First-principles data

compound & functional & shortest Ir–Ir interatomic distance [Å] \\
\hline
Σ55 (756)[11-2] symmetric tilt grain boundary in fcc Ir & r2SCAN & 2.52 \\